First-principles data

| formula | space group | case | functional | remark | work function [eV] |
|---|---|---|---|---|---|
| (100) Rh$_3$FeSc$_4$ surface | I4/mmm | film 8.9 angstroms in thickness | r²SCAN | doubtful | 3.98 |
| (101) GaCuZr$_4$ surface | P4/mcc | film 4.1 angstroms in thickness | r2SCAN+rVV10 | - | 3.66 |
| (010) In$_3$Mg$_2$Ca$_3$ surface | Immm | film 4.9 angstroms in thickness | r2SCAN+D3(BJ)-ATM | - | 2.57 |
| Pd2AgCu3 | - | (101) film, about 8 Å thick ({310} on the underlying cubic axes), with Au for the outermost Cu | r²SCAN | - | 4.71 |
| BiSrSe$_2$F | - | Ge substituting for Bi in a sheet, 1-in-4 replacement | DFT-LDA | doubtful | 5.47 |
| (010) Cu$_5$CoTi$_6$ surface | Cmm2 | film 6.5 angstroms in thickness | optPBE-vdW | - | 4.33 |
| (100) Ga$_2$V$_3$ surface | P4/mbm | film 6.5 angstroms in thickness | r²SCAN | - | 4.42 |
| (0001) W$_2$Ta$_5$ surface | R$\bar{3}$m | film 6.5 angstroms in thickness | BEEF-vdW | - | 3.87 |